DFT results

At the r²SCAN level, YNbGe (I4/mmm) shows a Ge 4p orbital occupancy per atom of 3.1 and a centre of gravity of the occupied Ge 4p states with respect to the Fermi energy of -2.51 eV.

At the r²SCAN level, Sr$_8$Ag$_2$Ga (Cm, monoclinic) shows a magnetic moment per atom of 0.0 μB per atom.